First-principles data

compound	space group	case	method	result
monoclinic Ni3GeS2Se2	C2	-	HSE06	density of electronic states g(E) within roughly 0.4 eV on either side of the Fermi level 0.553 states/eV per atom
rhombohedral TaV2C2	R-3m	Mn replacing vanadium (Mn_V), 1-in-14 replacement	r2SCAN	density of electronic states g(E) within roughly 0.4 eV on either side of the Fermi level 0.491 states/eV per atom; spin polarization near the Fermi level 5.49 %; total magnetization of the cell 3.27 μB; maximum spin magnetic moment on a single atom 2.900 μB
orthorhombic Sr4MoAlO8	Cmmm	-	WC	density of electronic states g(E) within roughly 0.4 eV on either side of the Fermi level 0.305 states/eV per atom; spin polarization near the Fermi level 64.97 %
monoclinic Zr3Ta2Ti3Si8	Pm	neutral Zr vacancy (VZr) (site 1 of 3), 32 atoms/cell	HISS	density of electronic states g(E) within roughly 0.4 eV on either side of the Fermi level 0.308 states/eV per atom
hexagonal Ti4SbN2S	P-6m2	neutral N vacancy (VN), 32 atoms/cell	vdW-DF3-opt1	density of electronic states g(E) within roughly 0.4 eV on either side of the Fermi level 0.595 states/eV per atom
tetragonal LaMo2Si2C	P4/mmm	N replacing C (NC), doped with 12.5% nitrogen	r2SCAN	density of electronic states g(E) within roughly 0.4 eV on either side of the Fermi level 0.476 states/eV per atom
tetragonal Zr4GaSi	I422	neutral Si vacancy (VSi), 24 atoms/cell	HISS	density of electronic states g(E) within roughly 0.4 eV on either side of the Fermi level 0.564 states/eV per atom
Hf4RhAu	P4/mmm	Ti substituting for Hf (13-fold site), 1 in 16	r²SCAN+SOC	density of electronic states g(E) within roughly 0.4 eV on either side of the Fermi level 0.557 states/eV per atom